First-principles data

compound	case	method	remark	result
amorphous Ga-Zn oxide (Ga:Zn = 2:1)	O atom (bonded to 2 Ga and 1 Zn at 1.80 to 1.93 Å), defect-free, quenched sample 2	LAK on r2SCAN geometries	such values missed their lab check; a learned potential made the glass	electric quadrupole coupling constant C_Q of the O-17 nucleus 5.16 MHz
HfO2 with the monoclinic P21/c structure, Ba acceptors on 3.12% of the cation sublattice, O-site vacancies (1.56%) providing charge compensation	ε_xx = ε_yy = +3% referred to the polar phase's (111) plane, this phase's own lowest-energy orientation, one SQS realization, Hf31BaO63	r2SCAN+rVV10	not checked against measurements	shortest pseudocubic lattice parameter 4.972 Å; b_pc (a_pc ≤ b_pc ≤ c_pc) 5.148 Å; longest cell edge in the pseudocubic setting 5.329 Å